Zr (P63/mmc), interstitial B, under 1 bar each of B2H6 and H2, if no compound forms by DFT (r2SCAN) (remark: this method missed its lab check on heats of solution; beyond the dilute limit, so only a formal value) -> log10 of the equilibrium concentration of dissolved B in atoms per host atom at 100 °C 14.8, log10 of the equilibrium concentration of dissolved B in atoms per host atom at 400 °C 10.6, log10 of the equilibrium concentration of dissolved B in atoms per host atom at 800 °C 8.7